cobalt palladium selenide (CoPd₂Se₆) (C2/m); r²SCAN+rVV10 (remark: elastically unstable); elastic constant C11 58.8 GPa; elastic constant C12 33.5 GPa; elastic constant C13 27.8 GPa; elastic constant C22 121 GPa; elastic constant C23 59.1 GPa; elastic constant C33 120 GPa
hafnium vanadium oxide (HfVO₄) (I4₁md); r²SCAN+U; elastic constant C11 441 GPa; elastic constant C12 26.7 GPa; elastic constant C13 101 GPa; elastic constant C33 268 GPa; elastic constant C44 108 GPa; elastic constant C66 45.0 GPa
Ba₃Pd₄In₄ intermetallic (Immm); r2SCAN meta-GGA; elastic constant C44 14.4 GPa; elastic constant C55 10.8 GPa; elastic constant C66 45.4 GPa
Sr4N2S (Cmcm); r2SCAN meta-GGA; elastic constant C44 28.6 GPa; elastic constant C55 22.5 GPa; elastic constant C66 29.8 GPa
Nb2Ru3Pt3 (Pmmm); r2SCAN meta-GGA; elastic constant C44 211 GPa; elastic constant C55 214 GPa; elastic constant C66 204 GPa
VMoPd₄ intermetallic (Pmmm); r2SCAN meta-GGA; elastic constant C44 124 GPa; elastic constant C55 54.9 GPa; elastic constant C66 130 GPa
Ti₃Cu₂Ga₄ intermetallic (C2/m); r2SCAN meta-GGA; elastic constant C11 247 GPa; elastic constant C12 84.7 GPa; elastic constant C13 65.5 GPa; elastic constant C22 266 GPa; elastic constant C23 81.3 GPa; elastic constant C33 242 GPa
SbB₂O₄F (P3₂); r2SCAN meta-GGA; elastic constant C15 -10.1 GPa